{"formula": "CuZrI6", "sg": "C2, no. 5", "xc": "r²SCAN+U+rVV10", "AFM–PM transition temperature TN [K]": 13, "mean-field ordering temperature [K]": 18, "Curie-Weiss temperature θCW [K]": -7.1, "energy width of the spin-wave spectrum [meV]": 12, "max. magnon speed [km/s]": 6.1, "lowest spin-wave speed c_min [km/s]": 3.3}
{"formula": "Sc3NiAl5", "sg": "P-62m, no. 189", "xc": "r2SCAN", "nearest-neighbour bond length d(Ni–Al) [Å]": 2.56, "Al–Al nearest-neighbor distance [Å]": 2.64, "nearest-neighbour bond length d(Sc–Ni) [Å]": 2.72}